Calculated properties

## V<sub>2</sub>ZrSSe<sub>5</sub> (space group P3m1, no. 156), under biaxial strain of -3.6% in the (0001) plane
PBE+D3(BJ) results
strain perpendicular to the (0001) plane: 2.871 %

## Ti<sub>2</sub>HfGeO<sub>8</sub> (space group Imm2, no. 44), at the lattice parameters of HfSn<sub>2</sub>GeO<sub>8</sub>
GLLB-SC results
average electron effective mass: 0.96 m₀

## ordered InP<sub>0.25</sub>As<sub>0.75</sub> (space group R3m, no. 160)
GFN1-xTB (tight binding) results
lowest zone-centre optic mode frequency (negative when imaginary): 10.09 cm-1

## LiScN2I2 (space group P21/c)
TPSS results
remark: doubtful: it includes the strain energy of another functional's geometry
ΔE<sub>f</sub>: -0.77 eV/atom

## LuScO<sub>3</sub> (space group R-3c, no. 167)
DFT-PBE results
calculated smallest valence-to-conduction band gap at the same k-point: 3.080 eV

## RbMg2AsS (space group I-4m2)
PET-MAD-S 1.6 (machine-learned potential) results
atomic volume: 30.4 Å³/atom

## HfZrH4 (space group P4/mmm)
DFT-r2SCAN results
remark: doubtful: the cells may differ in a second way, such as a distortion that only some of them made, so their differences needn't come from the stated change
calculated density: 8.511 g cm⁻³

## titanium(IV) oxide (TiO<sub>2</sub>) (space group P3<sub>1</sub>21, no. 152), under uniaxial strain of -0.5% in the [11-20] direction
GFN1-xTB (tight binding) results
average electron effective mass: 2.02 m₀
experiment: unstrained TiO2 (anatase, I41/amd): electron mass = 1 m_e (single crystal)